Simulation summary

Nd2Ti2O7 pyrochlore, ion: O, by: vacancy, directions: 3
functional: r2SCAN+U (on a learned potential's structures, which DFT didn't relax again where its forces were small, with any size correction from that potential's own relaxations)
migration barrier for O by vacancies in all three directions: 0.44 eV

Ba3Cu3Sc3InO12 (space group No. 23)
functional: r2SCAN+U (on a learned potential's structures, which DFT didn't relax again where its forces were small, with any size correction from that potential's own relaxations)
remark: here with no correction for the supercell's size
migration barrier for O by vacancies in all three directions: 1.05 eV

C-type La2O3, ion: O, by: vacancy, directions: 3
functional: r2SCAN (on a learned potential's structures, which DFT didn't relax again where its forces were small, with any size correction from that potential's own relaxations)
migration barrier for O by vacancies in all three directions: 0.77 eV

Li6Nb2O7 (space group No. 2)
functional: r2SCAN (on a learned potential's structures, which DFT didn't relax again where its forces were small, with any size correction from that potential's own relaxations)
remark: here with no correction for the supercell's size
migration barrier for O by vacancies in all three directions: 2.66 eV

Co3AsO8 (space group No. 12)
functional: r2SCAN+U (on a learned potential's structures, which DFT didn't relax again where its forces were small, with any size correction from that potential's own relaxations)
remark: here with no correction for the supercell's size
migration barrier for O by vacancies in all three directions: 2.30 eV

SrCuMg30O32 (space group No. 123)
functional: r2SCAN+U (on a learned potential's structures, which DFT didn't relax again where its forces were small, with any size correction from that potential's own relaxations)
migration barrier for O by vacancies in all three directions: 2.25 eV

PbCuO2 (space group No. 74), ion: O, by: vacancy, directions: 3
functional: r2SCAN+U (on a learned potential's structures, which DFT didn't relax again where its forces were small, with any size correction from that potential's own relaxations)
remark: here with no correction for the supercell's size
migration barrier for O by vacancies in all three directions: 0.91 eV

Cu3Nb2O8 (space group No. 2)
functional: r2SCAN+U (on a learned potential's structures, which DFT didn't relax again where its forces were small, with any size correction from that potential's own relaxations)
remark: here with no correction for the supercell's size
migration barrier for O by vacancies in all three directions: 1.75 eV

ZnBeO2 (space group No. 92), ion: O, by: vacancy, directions: 3
functional: r2SCAN (on a learned potential's structures, which DFT didn't relax again where its forces were small, with any size correction from that potential's own relaxations)
migration barrier for O by vacancies in all three directions: 1.19 eV

Ho2Ti2O7 (space group Fd-3m), ion: O, by: vacancy, directions: 3
functional: r2SCAN+U (on a learned potential's structures, which DFT didn't relax again where its forces were small, with any size correction from that potential's own relaxations)
migration barrier for O by vacancies in all three directions: 0.35 eV

orthorhombic LaInO3 (space group Pnma), ion: O, by: vacancy, directions: 3
functional: r2SCAN (on a learned potential's structures, which DFT didn't relax again where its forces were small, with any size correction from that potential's own relaxations)
remark: here with no correction for the supercell's size
migration barrier for O by vacancies in all three directions: 0.55 eV